Task: estimate the PBEsol result for a 2D form of SnPt₂S₂Te₃Se (-1.2% uniaxial strain along a shortest lattice vector).
Answer: energy relative to the unstrained cell 1.273 meV/atom and uniaxial stress, positive in tension -0.759 N/m